compound, symmetry, theory, average Bader charge of Mn [e], average Bader charge of Pd [e], average Bader charge of B [e]
manganese palladium boride (Mn2Pd6B), Fm-3m, r²SCAN, 0.97, -0.39, 0.38